DFT results

Task: estimate the r²SCAN+U result for La2MgGeO6 (R3).
Answer: formation energy -3.16 eV/atom

Q: What does r²SCAN give for Ta3W (P4/nmm, #129)?
A: The shear modulus is 60 GPa and the Young's modulus is 164 GPa.

Q: What does r²SCAN+rVV10 give for Y2Te2S (Pnma, #62)?
A: The formation energy is -1.91 eV/atom.

Q: What does r²SCAN+rVV10 give for HoB3O6 (R-3, #148) (remark: 4f moments left out)?
A: The net magnetic moment is 0.00 μB/atom.

Task: estimate the r²SCAN result for CuGa3O6 (P21/c).
Answer: calculated least direct gap 0.94 eV

Task: estimate the r²SCAN result for Al7C (P2/m, #10).
Answer: net magnetic moment 0.00 μB/atom

Q: What does r²SCAN+DMFT at 600 K with a fixed double counting, paramagnetic give for TiMo3Mn6Ge2 (P3m1, #156) (double counting: fixed, bands: r2scan, kelvin: 600)?
A: The paramagnet's gap by DMFT is 0.0 eV, the paramagnet's largest lasting local moment along one axis by DMFT is 1.19 μB and the largest instantaneous local moment along one axis by DMFT is 2.26 μB.

Task: estimate the r²SCAN+rVV10 result for NiAuTe (Cm).
Answer: volume 17.9 Å³/atom

Task: estimate the r²SCAN result for LaPtNbO6 (Pna2_1, #33).
Answer: net magnetic moment 0.00 μB/atom

Task: estimate the G0W0 from r²SCAN result for Be2AlPN4 (Pnma, #62).
Answer: calculated excess of the least direct gap over the band gap by G0W0, before the exciton 0.10 eV

Q: What does PBEsol give for Ca3Be2Si3 (Cmcm, #63)?
A: The bulk modulus is 61 GPa.

Task: estimate the r²SCAN+rVV10 result for Sn3MoO6 (P21/c).
Answer: formation energy -1.79 eV/atom

Task: estimate the r²SCAN result for SrRu2O4 (P4_2/mmc, #131).
Answer: largest atomic moment 1.11 μB, magnetisation 0.00 T and lead of parallel spins over the best other order -6 meV per magnetic atom

Task: estimate the the tool for HSE06 with many-body dispersion result for disilicon tritelluride (P6_122, #178) (scheme: MBD, parts: chains).
Answer: binding energy of chains in HSE06 without a dispersion term -14 meV/Å

Task: estimate the HSE06 result for Fe2GeO5 (P2/m, #10).
Answer: largest atomic moment 4.01 μB, magnetisation 0.00 T and lead of parallel spins over the best other order -229 meV per magnetic atom

Task: estimate the r²SCAN result for W3Be4B4 (I4/mmm, #139).
Answer: net magnetic moment 0.00 μB/atom